compound & symmetry & method & G-modulus [GPa] & Young's modulus of elasticity [GPa] \\
\hline
Cu$_{2}$Ag$_{7}$ & #139 & DFT-r2SCAN & 33 & 90 \\
wurtzite-derived beryllium silicon nitride & - & DFT-r2SCAN & 188 & 446 \\
Cu$_{2}$MgSiO$_{5}$ & #12 & r2SCAN+U & 53 & 140 \\
TiV3N4 & Pm-3m & DFT-r2SCAN & 160 & 404 \\
Y2Ir3Si & R-3m & DFT-r2SCAN & 76 & 201 \\
ScZrRhSi$_{2}$ & #12 & DFT-r2SCAN & 91 & 228 \\
Bi$_{2}$O$_{2}$S (bismuth oxysulfide) & #58 & r2SCAN+rVV10 & 26 & 69 \\
Pb$_{15}$TiO$_{17}$ & #107 & DFT-r2SCAN & 16 & 40 \\
tetragonal NdCu₂Ge₂ & I4/mmm, #139 & DFT-r2SCAN & 62 & 156 \\
MgZn$_{2}$O$_{3}$ & #44 & DFT-r2SCAN & 44 & 120 \\
ordered AlSb$_{0.5}$As$_{0.5}$ & #122 & DFT-r2SCAN & 38 & 96 \\
ordered Na$_{0.5}$Li$_{1.5}$SrCd$_{6}$ & #187 & DFT-r2SCAN & 20 & 51 \\
Ti4ZnIn3 & P4/mmm & DFT-r2SCAN & 66 & 163 \\
TlSe-type thallium indium disulfide & - & DFT-r2SCAN & 13 & 34 \\
Mn$_{2}$FeTaO$_{6}$ & #146 & DFT-r2SCAN & 64 & 169 \\
Mn2Ga3 & P4/m & DFT-r2SCAN & 58 & 144 \\